Computed values

With PBE, we obtain for IrPt7Si8 in Pm (+3% biaxial strain in (100), no Poisson relaxation) a mean density of states in a window of roughly ±0.4 eV centred on EF of 0.279 states/eV per atom, a strain energy of 32.38 meV atom⁻¹ and an average in-plane stress (tensile positive) of 10.44 GPa.
Calculations on InLiO in P4_222 (P = 8 GPa) with LDA yield a mean density of states in a window of roughly ±0.4 eV centred on EF of 0.316 states/eV per atom.
Calculations on RuCoNi2Si8 in R-3m (+3.6% biaxial strain in (11-20), no Poisson relaxation) with PBE yield a mean density of states in a window of roughly ±0.4 eV centred on EF of 0.324 states/eV per atom, a strain energy of 34.73 meV atom⁻¹ and an average in-plane stress (tensile positive) of 10.48 GPa.
Calculations on HfZrTi2Mo2N6 in Pm (+2% biaxial strain in (001), no Poisson relaxation) with r2SCAN yield a mean density of states in a window of roughly ±0.4 eV centred on EF of 0.297 states/eV per atom, a strain energy of 15.24 meV atom⁻¹ and an average in-plane stress (tensile positive) of 11.33 GPa.
Calculations on PbIn4Te7 in P-3m1 (at the lattice parameters of PbBi4Te7) with LDA yield a mean density of states in a window of roughly ±0.4 eV centred on EF of 0.340 states/eV per atom.
Calculations on TaBi2SbO10 in P4mm with TPSS yield a mean density of states in a window of roughly ±0.4 eV centred on EF of 0.225 states/eV per atom.
With PBEsol, we obtain for ZrV3Si8 in Cm a mean density of states in a window of roughly ±0.4 eV centred on EF of 0.536 states/eV per atom.
Calculations on CdMnSe2 in R-3m with PBEsol yield a mean density of states in a window of roughly ±0.4 eV centred on EF of 0.142 states/eV per atom and a largest atomic spin magnetic moment of 4.635 Bohr magnetons.
Calculations on TaNbWC3 in P-6 with RPBE (remark: doubtful) yield a mean density of states in a window of roughly ±0.4 eV centred on EF of 0.460 states/eV per atom.
With WC, we obtain for 3R-La2Ni7 a mean density of states in a window of roughly ±0.4 eV centred on EF of 0.920 states/eV per atom.
With LAK, we obtain for CdCoO2 in P-4m2 (uniaxially strained by +1% along [110]) (remark: doubtful) a mean density of states in a window of roughly ±0.4 eV centred on EF of 0.195 states/eV per atom.
Calculations on WMo2N3 in P63/mmc (-0.8% biaxial strain in the (0001) plane) with WC yield a mean density of states in a window of roughly ±0.4 eV centred on EF of 0.455 states/eV per atom.